When a vacancy of F in CaF2 (space group Fm-3m) (net spin 0 μB at charge +1 and 1 μB at charge 0) is calculated with DFT (r2SCAN) (remark: such energies were too low in their lab check), the vertical absorption energy for exciting an electron from the defect at charge 0 to the conduction band is 3.45 eV and the vertical luminescence energy for valence-band hole capture, initial defect charge 0 is 4.58 eV.
When a substitutional sodium impurity at the zinc site next to a missing oxygen atom (Na_Zn–V_O) in wurtzite zinc oxide (space group P6₃mc) (net spin 0 μB at charge +1 and 1 μB at charge 0) is calculated with HISS (remark: one charge is never the lowest (negative U); such values missed their lab check), the vertical absorption energy for exciting an electron from the defect at charge 0 to the conduction band is 1.82 eV and the vertical luminescence energy for valence-band hole capture, initial defect charge 0 is 1.64 eV.
When a substitutional indium impurity at the hafnium site next to a substitutional lutetium impurity at the hafnium site (In_Hf–Lu_Hf) in baddeleyite-type hafnium oxide (net spin 1 μB at charge -1 and 0 μB at charge -2, in a metastable form at charge -2) is calculated with DD-r2SCAN (remark: one charge is never the lowest (negative U); the pair isn't bound at some charges; the host also self-traps holes; such values missed their lab check), the E_abs for hole photoemission to the valence band from q = -1 (vertical) is 2.82 eV.
When P on O's site in rutile SnO2 (space group P42/mnm) (net spin 0 μB at charge +7 and 1 μB at charge +6, in a metastable form at charge +6) is calculated with HISS (remark: it has rearranged away from the named sites; one charge is never the lowest (negative U); an unsure charge correction; such values missed their lab check), the vertical absorption energy for exciting an electron from the defect at charge +6 to the conduction band is 2.95 eV and the vertical luminescence energy for valence-band hole capture, initial defect charge +6 is 1.10 eV.
We ran DD-r2SCAN on a substitutional lanthanum impurity at the hafnium site (La_Hf) in HZO (space group Pc) (net spin 1 μB at charge 0 and 0 μB at charge -1) (remark: the same atoms are lower as another defect; the host also self-traps holes; such values missed their lab check) and found that its E_abs for hole photoemission to the valence band from q = 0 (vertical) is 2.55 eV.
We ran DD-r2SCAN on a substitutional magnesium impurity at the indium site next to a missing indium atom (Mg_In–V_In) in bixbyite indium oxide (on the In site with 6 O neighbours at a mean 2.18 Å and the In site with 6 O neighbours at a mean 2.19 Å, net spin 2 μB at charge 0 and 1 μB at charge -1) (remark: such values missed their lab check) and found that its vertical absorption energy for exciting an electron from the defect at charge -1 to the conduction band is 2.89 eV.
We ran hybrid DFT (HSE06) on a substitutional phosphorus impurity at the silicon site next to a missing silicon atom (P_Si–V_Si) in low quartz (silica) (net spin 0 μB at charge -1 and 1 μB at charge -2) (remark: a lower electronic state was found; one charge is never the lowest (negative U); such energies were too low in their lab check) and found that its vertical absorption energy for exciting an electron from the defect at charge -2 to the conduction band is 6.02 eV and its vertical luminescence energy for valence-band hole capture, initial defect charge -2 is 1.80 eV.
We ran DFT (r2SCAN) on a substitutional titanium impurity at the lanthanum site (Ti_La) in A-lanthanum oxide (net spin 1 μB at charge 0 and 0 μB at charge -1, in a metastable form at charge -1) (remark: such energies were too low in their lab check) and found that its vertical absorption energy for exciting an electron from the defect at charge -1 to the conduction band is 0.93 eV.
We ran HISS on a substitutional hafnium impurity at the indium site next to interstitial oxygen (Hf_In–Oᵢ) in monoclinic IGZO (space group P2/m) (with its cations ordered, on the In site with 6 O neighbours at a mean 2.19 Å, net spin 1 μB at charge 0 and 0 μB at charge -1) (remark: one charge is never the lowest (negative U); such values missed their lab check) and found that its vertical absorption energy for exciting an electron from the defect at charge -1 to the conduction band is 2.75 eV and its vertical luminescence energy for valence-band hole capture, initial defect charge -1 is 1.29 eV.
When a substitutional nitrogen impurity at the oxygen site (N_O) in rhombohedral lanthanum aluminate (space group R3̄c) (net spin 0 μB at charge +3 and 1 μB at charge +2, in a metastable form at charge +2) is calculated with DD-r2SCAN (remark: it has rearranged away from the named sites; one charge is never the lowest (negative U); such values missed their lab check), the vertical absorption energy for exciting an electron from the defect at charge +2 to the conduction band is 2.78 eV and the vertical luminescence energy for valence-band hole capture, initial defect charge +2 is 3.46 eV.
We ran DFT (r2SCAN) on a substitutional sulfur impurity at the oxygen site next to a missing gallium atom (S_O–V_Ga) in β-gallium oxide (space group C2/m) (on the Ga site with 4 O neighbours at a mean 1.84 Å and the O site with 3 Ga neighbours at a mean 1.91 Å, net spin 1 μB at charge -2 and 0 μB at charge -3) (remark: one charge is never the lowest (negative U); such energies were too low in their lab check) and found that its vertical absorption energy for exciting an electron from the defect at charge -3 to the conduction band is 1.73 eV.
We ran DD-r2SCAN on a substitutional tin impurity at the titanium site (Sn_Ti) in anatase (titanium dioxide) (net spin 1 μB at charge +1 and 0 μB at charge 0) (remark: the host also self-traps holes; such values missed their lab check) and found that its E_abs for hole photoemission to the valence band from q = +1 (vertical) is 2.16 eV.
We ran DD-r2SCAN on Ir on Al's site in wurtzite AlN (space group P63mc) (net spin 1 μB at charge -3 and 0 μB at charge -4) (remark: an unsure charge correction; such values missed their lab check) and found that its vertical absorption energy for exciting an electron from the defect at charge -4 to the conduction band is 1.34 eV and its vertical luminescence energy for valence-band hole capture, initial defect charge -4 is 5.31 eV.
When a substitutional zinc impurity at the yttrium site (Zn_Y) in cubic yttrium oxide (space group Ia3̄) (on the Y site with 6 O neighbours at a mean 2.28 Å, net spin 1 μB at charge -2 and 0 μB at charge -3) is calculated with DD-r2SCAN (remark: it has rearranged away from the named sites; one charge is never the lowest (negative U); such values missed their lab check), the vertical absorption energy for exciting an electron from the defect at charge -3 to the conduction band is 2.35 eV.
We ran DFT (r2SCAN) on a silicon-on-carbon antisite next to an interstitial hydrogen atom (Si_C–Hᵢ) in 4H-silicon carbide (on the hexagonal site of C, net spin 0 μB at charge +1 and 1 μB at charge 0, in a metastable form at charge +1) (remark: one charge is never the lowest (negative U); such energies were too low in their lab check) and found that its vertical absorption energy for exciting an electron from the defect at charge 0 to the conduction band is 1.87 eV and its vertical luminescence energy for valence-band hole capture, initial defect charge 0 is 0.74 eV.
When S on C's site in C (space group Fd-3m) (net spin 0 μB at charge 0 and 1 μB at charge -1) is calculated with HISS (remark: such values missed their lab check), the vertical absorption energy for exciting an electron from the defect at charge -1 to the conduction band is 0.53 eV and the vertical luminescence energy for valence-band hole capture, initial defect charge -1 is 5.49 eV.